First-principles data

crystal & system & method & remark & result \\
\hline
fluorinated bixbyite Y2O3(111), with 3.1 bridging F per nm² & O atom (in C2H3O2; bonded to C, and to 2 Y of the surface) of reacted acetic acid (split into C2H3O2 (on Y) and H (on O)), coverage 0.52 per nm² & r2SCAN on r2SCAN+rVV10 geometries & other products may be lower & O Bader charge (ground state) -1.33 e; Bader charge on O in the core-hole state, including the charge of the hole -0.76 e; gain in QTAIM electron population of the adsorbate due to the core hole (exaggerates the charge transfer) 0.15 \\
indium zinc oxide (amorphous, 1 In per 2 Zn) & Zn atom (bonded to 4 O; 2.36 Å from the defect) at interstitial H (charge -1; as H on metal; nearest metals Zn at 1.6 Å, In at 2.2 Å, Zn at 2.4 Å, Zn at 3.1 Å and In at 3.3 Å) & HSE06 on r2SCAN geometries & such values missed their lab check; a learned potential made the glass; usually not the lowest form at this charge & zinc-67 quadrupolar coupling C_Q 18.7 MHz \\
aluminum nitride & oxygen interstitial (O_i), spin state with total moment 0 μB for defect charge 0 and 1 μB for defect charge -1 & HSE06 & one charge is never the lowest (negative U); the carrier changes its orbital on the way; one vibration describes it poorly; from an extrapolated curve; such barriers missed their lab check, and real ones can be far lower & electron capture barrier E_b (classical, CCD, initial charge state q = 0) 0.51 eV; ΔE_b for e⁻ capture (Marcus), initial charge state 0 0.28 eV; Marcus barrier height for hole trapping at the defect with charge -1 0.01 eV \\
the reaction AlHI* → AlH* + I* on Al/Ir-terminated IrAl(110) & - & harmonic transition-state theory on rev-vdW-DF2 & this method missed its lab check on barriers; a bond is so stretched that an adsorbate may be little more than its pieces & log10(k_f/s⁻¹) at 200 °C 5.0; log10(k_f/s⁻¹) at 300 °C 6.3; log10(k_f/s⁻¹) at 400 °C 7.2 \\
gallium(III) arsenide & gallium-site copper paired with arsenic-site selenium (Cu_Ga–Se_As), lowest formation energy configuration for each q & DD-r2SCAN & - & relaxation volume at charge -1, Fermi level at the top of the valence band -3.3 Å^3; trace of the relaxation volume tensor for q = -1, E_F at the CBM -21.6 Å^3; sensitivity of the defect formation energy to biaxial tensile strain in the (001) plane, charge state -1, electron chemical potential at the VBM 18 meV/%; rate of change of the formation energy with uniaxial-stress tensile strain along [110], q = -1, Fermi energy at the valence band edge, lowest value over orientations 6 meV/%; maximum strain derivative of the defect formation energy over orientations, uniaxial tension along [110], charge state -1, Fermi level at the VBM 11 meV/% \\
H-decorated V_N near the interface between SiO2 and the polar GaN surfaces & interface 2 (SiO2 on N-polar GaN(000-1)), 5.9 Å into the GaN & HSE06 & one site in one model; this method missed its lab check & a_iso (69Ga, atom with the most spin, q = +1) 867.2 MHz \\
an In vacancy near the interface of pseudomorphic In0.5Ga0.5As on InP(001) & 0.8 Å into the InP from interface 1, at a site bonded to 2 As + 2 P & TASK & one site in one model; one charge is only metastable; the defect moves or rebonds away from this site; not converged with the cell's size; the same calculation in HSE06 missed its lab check & E(+3/+1) − E_V, with E_V of In0.5Ga0.5As -0.22 eV; E(+2/+1) − E_V, with E_V of In0.5Ga0.5As -0.43 eV \\
added fluorine atom in amorphous Ta50C25N25 & most stable site in one supercell, with Ta atoms at 2.08, 2.14, 2.50 and 2.65 Å & r2SCAN & a learned potential made the glass & partial charge on fluorine from Bader analysis -0.82 e; estimated fluorine partial volume v_F 8.9 Å^3; greatest distance moved by a host atom (one of the nitrogen atoms) 0.52 Å \\
SnSSe/SnSe2 heterobilayer, SnSSe top layer (Se-Sn-S from below) offset by 7/12 of the cell's long diagonal from AbC CbA stacking & ABC notation read from the bottom, anion planes capitalized, common strained lattice, AbC AcB reached at 1/3 & r2SCAN+rVV10 & not checked against measurements & relative energy ΔE (reference: AbC AcB stacking) 14.03 meV per unit cell; interlayer spacing d (between the facing atomic planes) 3.233 Å; electrostatic potential difference (vacuum above minus vacuum below) -306.4 mV \\
the aqueous oxidation of the Zn-S bond of Zn(OH)(H2O)2-SH (a cluster model of ZnS) by Br2 & 3 further explicit waters, etchant at 1 mol/L, multistep oxidation & PBE0-D3(BJ)/SMD//B3LYP-D4 & this method missed its lab check; the change with temperature is unreliable; the metal has fewer neighbors than in many solids, so may react far more easily than its film; the metal may hold too few waters; ωB97M-V's barriers on metals are below measured ones & log10 of the per-bond transition state theory rate in s⁻¹ at 80 °C in 1 M etchant 5.2 \\
wurtzite GaN with 12.5% Zn and 4.17% W on the cation sublattice & unstressed, disorder represented by a single Ga40Zn6W2N48 quasirandom cell & HSE06 on r2SCAN+rVV10 geometries & this method missed its lab check & calculated band gap (counting any defect levels) 2.02 eV \\
indium gallium oxide (amorphous, 1 In per 2 Ga) & Ga atom (with a share of the trapped electrons; neighbours O at 1.87, 1.96 and 2.21 Å; nearest metal In at 2.68 Å; 1.25 Å from the defect) at an O vacancy (charge 0; the missing O was bonded to 1 In and 2 Ga; nearest metals Ga at 1.2 Å, In at 2.2 Å, Ga at 2.6 Å, Ga at 2.8 Å and Ga at 3.5 Å) & HSE06 ΔSCF on r2SCAN geometries & not checked against measurements; a learned potential made the glass & Ga 2p core-level binding energy shift relative to the Ga average in the defect-free film -0.54 eV \\